Simulation summary

*SiCl2 → *SiCl + *Cl over Mo(110) | RPBE//rev-vdW-DF2 (remark: further bonds break past the saddle) | E_a from the adsorbed reactant: 0.02 eV | energy of the activated complex relative to the reactant in the gas phase: -2.09 eV
reaction Ru(dmbd)(CO)3* → Ru(CH3C(CH)C(CH2)CH3)(CO)3* + H* on Ru(0001) precovered with 7.5 O per nm², 1.59 nm² cell, dmbd: 2,3-dimethylbutadiene | rev-vdW-DF2 (remark: this method missed its lab check on clean surfaces' barriers; an adsorbed state may be short-lived) | E_a from the adsorbed reactant: 1.01 eV